[PBEsol+SOC] CuAg₃ (space group Pm3̄m, no. 221) (remark: doubtful): mean Fermi velocity = 9.762 10⁵ m/s
[PET-MAD-S 1.6 (machine-learned potential)] Sc₃As₂S (space group Immm, no. 71): lowest optical phonon at the zone centre (negative if imaginary) = 106.8 cm⁻¹
[PBEsol] Mn2GeS4 (space group I-42m), on the lattice of Mn2GeSe4: net moment = 0.00 μB/atom
[HSE06] Al4As2PSb (space group I-4), on the lattice of Ga4As2PSb: calculated band gap = 1.69 eV